Simulation summary

rVV10 gives C₄H₂₀Cl₆Ir₂O₆ (space group P1̄) (+1.6% equibiaxial strain in (001), other strain components zero) a theoretical lowest direct band-gap energy E_dir of 1.926 eV.
TASK predicts that AgGa2PSe2 (space group I-4m2) has a theoretical lowest direct band-gap energy E_dir of 1.450 eV.
HSE06 hybrid DFT gives cesium thallium copper bromide (CsTlCu₂Br₄) (space group I222) (remark: doubtful: it relaxed to a cell whose proportions differ from the given one's by over 8%) a theoretical lowest direct band-gap energy E_dir of 4.180 eV.
BLYP predicts that Cd₃Zn₄SSe₆ (space group Cm) (+0.75% [010] uniaxial strain) has a theoretical lowest direct band-gap energy E_dir of 0.983 eV.